Formula, Space group, Case, Method, Theoretical VBM–CBM gap [eV]
Al4PAs2Sb, P3m1, "(11-20) surface, 6.1 Å film", r2SCAN, 0.99